We ran LAK on a neutral P interstitial in In2AlPAs2 (P-3m1) (24-atom cell) and found that its density of states within about 0.4 eV of the Fermi energy is 0.197 states/eV per atom. We ran r²SCAN+SOC on InCdIrSr2 (Cm, No. 8) (remark: doubtful: it includes the strain energy of another functional's geometry) and found that its heat of formation is -0.4 eV per atom. We ran HSE on the point defect Hf_Ti in cubic Laves phase Co2Ti (substitution level 1/8) and found that its ΔE_sub is -0.2 eV. When the point defect Sr_Ba in cubic double perovskite ZnUBa2O6 (substitution level 1/8) is calculated with GGA-PBEsol, the ΔE_sub is 0.3 eV.